DFT results

Cs$_{2}$CdSnTe$_{4}$ [I-42m, tetragonal] was studied in HSE06, where its lattice constant a equals 9.286 Å, its lattice constant c equals 7.601 Å, its density equals 5.104 g/cm³, its mean distance to the nearest neighbour equals 3.044 Å and its mean distance from Cs to its 10 nearest neighbours equals 3.939 Å.
Within MS-B86bl, TaAlSi [P3$_{2}$12, trigonal] is found to have an energy of formation of -0.3 eV/atom.
Within HSE06, the Pd$_{2}$Ni$_{6}$N (1 1 1) surface [Fm-3m, cubic] (16.9 Å thin film) is found to have a computed band gap of 0.0 eV.
Within r2SCAN, a neutral As interstitial in TaNb2AsP2 [Imm2] (48-atom cell) is found to have a largest shift of a host atom of 3.803 Å.
A Pd substitutional on Au in Zr$_{4}$AuSnC$_{2}$ [P-6m2, hexagonal] (1/4 substitution) was studied in HSE06 (remark: doubtful: it includes the strain energy of another functional's geometry), where its substitution energy equals -0.3 eV.
Neutral vanadium on the Se site (site 2 of 3) in Mo$_{3}$VS$_{5}$Se$_{3}$ [Pm, monoclinic] (supercell of 24 atoms) was studied in LDA, where its density of states within about 0.4 eV of the Fermi level equals 0.273 states/eV per atom, its net spin moment of the cell equals 0.000 μB and its largest spin moment on one atom equals 0.000 μB.
the Zn$_{5}$SSe$_{2}$Te$_{2}$ (0 1 0) surface [Cm, monoclinic] (6.1 Å thin film) was studied in r2SCAN+D3(BJ)-ATM+SOC (remark: doubtful: it includes the strain energy of another functional's geometry), where its surface energy equals 0.5 J/m2.
the Ti$_{4}$TaAl$_{5}$ (1 1 0) surface [P2/m, monoclinic] (5.2 Å thin film) was studied in PET-OMat-S (machine-learned potential), where its surface energy equals 2.0 J/m2.
Mn substituting for Cu in AgCuAl6 [Fm-3m] (1 in 4) was studied in HSE06, where its density of states within about 0.4 eV of the Fermi level equals 0.340 states/eV per atom, its net spin moment of the cell equals 3.83 μB and its largest spin moment on one atom equals 4.123 μB.
A W substitutional on Mo in YMoN$_{3}$ [C2/c, monoclinic] (1/8 substitution) was studied in HSE06, where its computed widest gap near the Fermi level equals 3.028 eV and its computed gap between filled and empty levels equals 3.028 eV.
Within r2SCAN, a (100)-oriented film of BaPdGe$_{3}$ (roughly 9 Å in thickness, outermost Pd sites occupied by Pt) is found to have a work function of 3.8 eV.
CaAlGeO$_{4}$F [C2/c, monoclinic] was studied in HSE06, where its density equals 4.029 g/cm³, its mean distance to the nearest neighbour equals 1.850 Å, its lattice constant a equals 6.602 Å, its lattice constant b equals 8.688 Å, its lattice constant c equals 7.101 Å and its β of the conventional cell equals 115.7 °.
Within HSE06, neutral In on the Mg site (site 1 of 2) in BaMg$_{4}$In$_{8}$ [C2/m, monoclinic] (supercell of 26 atoms) is found to have a density of states within about 0.4 eV of the Fermi level of 0.340 states/eV per atom.
Within PBEsol+DMFT, the Ni$_{8}$Cu$_{3}$ (1 0 0) surface [C2/m, monoclinic] (3.8 Å thin film) is found to have a largest lasting moment of a d shell in the paramagnet of 0.798 μB, a largest instantaneous moment of a d shell of 1.027 μB and a mass enhancement of the quasiparticles of 4.750.
Hf$_{2}$IrPd [Cmcm, orthorhombic] was studied in PET-OMat-S (machine-learned potential) (remark: without LO-TO splitting), where its top optical phonon equals 171 cm-1.
Within r2SCAN, a neutral Zn-on-Ga antisite in SrZn3Ga2 [P6/mmm] (36-atom cell, from the pure elements) is found to have a defect formation energy of -0.1 eV.
Within r2SCAN+rVV10, a neutral Ca vacancy in Ca$_{2}$CrTaO$_{6}$ [C2/m, monoclinic] (supercell of 40 atoms) (remark: not the ground state) is found to have a net spin moment of the cell of 10 μB and a largest spin moment on one atom of 2.221 μB.
A neutral Pd vacancy (site 2 of 3) in Pd$_{5}$Au$_{2}$Ag [Pbam, orthorhombic] (supercell of 32 atoms) was studied in HSE06, where its density of states within about 0.4 eV of the Fermi level equals 0.571 states/eV per atom.
the Cd$_{2}$OSe (1 1 0) surface [I-42d, tetragonal] (7.9 Å thin film) was studied in SevenNet-0+D3(BJ) (machine-learned potential), where its surface energy equals 0.6 J/m2.
Within PET-OMat-S (machine-learned potential), an In substitutional on Ir in IrCoGe$_{4}$ [P4/mmm, tetragonal] (1/4 substitution) is found to have a substitution energy of 2.0 eV.
In the lab, Ag (Fm-3m) shows a mean surface energy of 1.14 J/m² (crystal-vapour). The (311) surface of Ag [Fm-3m] (12.2 Å film) was studied in PET-MAD-S 1.6 (machine-learned potential), where its surface energy equals 1.1 J/m2.
A S substitutional on P in Na$_{2}$PSe$_{3}$ [Cmce, orthorhombic] (1/4 substitution) was studied in HSE06, where its computed widest gap near the Fermi level equals 0.479 eV and its computed gap between filled and empty levels equals 0.000 eV.
TaPd$_{6}$Al [P4/mmm, tetragonal] was studied in rev-vdW-DF2, where its density of states within about 0.4 eV of the Fermi level equals 0.221 states/eV per atom.
Within r2SCAN, KNaCa$_{2}$Br$_{6}$ [R3, rhombohedral] is found to have a volume of 33 Å³/atom.
Within PBEsol, the MnNi$_{2}$Cu (1 0 0) surface [I4/mmm, tetragonal] (3.6 Å thin film) is found to have a net moment of 1.2 μB/atom.
Within HSE06, Cr$_{2}$CuC [Pmmn, orthorhombic] is found to have a computed band gap of 0.0 eV.
Na$_{2}$MoWIn$_{4}$F$_{12}$ [I4/mmm, tetragonal] was studied in r2SCAN (remark: doubtful: two programs disagree under PBEsol), where its density of states within about 0.4 eV of the Fermi level equals 0.086 states/eV per atom, its spin polarisation near the Fermi level equals 81.27 % and its largest spin moment on one atom equals 2.525 μB.
Within HSE06, SrPb$_{2}$SnTe$_{4}$ [P4/mmm, tetragonal] is found to have a computed band gap of 1.1 eV.
Within PBEsol+DMFT, La$_{2}$Ti$_{3}$MnB$_{4}$ [C222, orthorhombic] is found to have a computed band gap of 0.0 eV.
Within PBEsol, the Ta$_{2}$Fe$_{3}$Co (10-10) surface [P6$_{3}$/mmc, hexagonal] (8.1 Å thin film) is found to have a density of states within about 0.2 eV of the Fermi level of 1.363 states/eV per atom, a spin polarisation near the Fermi level of -10.06 % and a largest spin moment on one atom of 2.054 μB.
Within r2SCAN+rVV10, an In substitutional on Sn (next to 2 Ge and 2 Sn) in Sn$_{2}$Ge$_{3}$ [C2, monoclinic] (1/12 substitution) (remark: doubtful: it includes the strain energy of another functional's geometry) is found to have a substitution energy of 0.3 eV.
the YPdNiIn (1 1 0) surface [F-43m, cubic] (4.6 Å thin film) was studied in PBEsol, where its work function equals 3.2 eV.